Calculations on CsCl2F (R3m) with r²SCAN yield a calculated band gap of 3.3 eV.
Calculations on SnAu3 (Pm-3m) with G0W0@r2SCAN yield a τ_e at 2 eV (G₀W₀) of 14.1 fs, an inelastic mean free path (IMFP) of 2 eV electrons from G₀W₀ of 17.3 nm, an inelastic mean free path (IMFP) of 5 eV electrons from G₀W₀ of 3.6 nm, a G0W0 quasiparticle lifetime of holes 2 eV below the Fermi level of 14.2 fs and a hole λ_inel (2 eV, G₀W₀) of 5.8 nm.
Calculations on InRhTaLi (F-43m) (carriers: holes) with a thermal average over PBEsol's bands (fitted to HSE06's, with spin-orbit coupling) yield a m*_h,cond (HSE06 bands) of 0.469 m₀.
With r²SCAN, we obtain for a (010) slab of Sc2YbBa2S6 (C2/c) a VBM depth below vacuum of 2.1 eV.
Calculations on Sr2NO6H3 (P-62m) with r²SCAN yield a total magnetic moment per atom of 0.0 μB per atom.
With r2SCAN+rVV10, we obtain for GeSO4 (Pnma) an E_f of -1.4 eV per atom.
Calculations on Fe3OF5 (Cmmm) with r2SCAN+U yield a calculated lowest direct bandgap of 1.76 eV.
Calculations on Ta3Y2LaO12 (C2/c) with r²SCAN yield a modulus of rigidity of 67 GPa and a Young's modulus (Y) of 176 GPa.